WV2 in P63/mmc was studied in MACE-MPA-0 (machine-learned potential), where its min. optical phonon freq. at Γ (imag. as negative) equals 67.62 cm⁻¹. GdCuIn in P-62m was studied in MACE-MPA-0 (machine-learned potential), where its min. optical phonon freq. at Γ (imag. as negative) equals 76.58 cm⁻¹. BeZnS2 in Pmn21 was studied in DFT (PBEsol), where its min. optical phonon freq. at Γ (imag. as negative) equals 83.64 cm⁻¹, its average high-frequency dielectric constant equals 5.751 and its static refractive index n(0) averaged over directions equals 2.398. Within SevenNet-0 (machine-learned potential), Ti2HfSiO8 in Imm2 is found to have a min. optical phonon freq. at Γ (imag. as negative) of -111.8 cm⁻¹. TiTaSn in I4/mmm was studied in rVV10, where its min. optical phonon freq. at Γ (imag. as negative) equals 80.28 cm⁻¹. MnAgZn in P4/nmm was studied in PET-OMat-S (machine-learned potential), where its min. optical phonon freq. at Γ (imag. as negative) equals 77.19 cm⁻¹. V3Mn2Fe in P4/mmm was studied in PET-OMat-S (machine-learned potential), where its min. optical phonon freq. at Γ (imag. as negative) equals 127.7 cm⁻¹. Within DFT (PBEsol), SnRhZrLi in F-43m is found to have a min. optical phonon freq. at Γ (imag. as negative) of 171.5 cm⁻¹. Cu4PtCo in P-3m1 was studied in EAM (force field), where its min. optical phonon freq. at Γ (imag. as negative) equals 41.16 cm⁻¹. NbRu3Ni2Al4 in Amm2 was studied in DFT (PBEsol), where its min. optical phonon freq. at Γ (imag. as negative) equals 97.65 cm⁻¹. Within DFT (PBEsol), Zn2HgTe3 in P3m1 is found to have a min. optical phonon freq. at Γ (imag. as negative) of 24.39 cm⁻¹. Within SevenNet-0 (machine-learned potential), Sr5O4 in I4/m is found to have a min. optical phonon freq. at Γ (imag. as negative) of 94.27 cm⁻¹.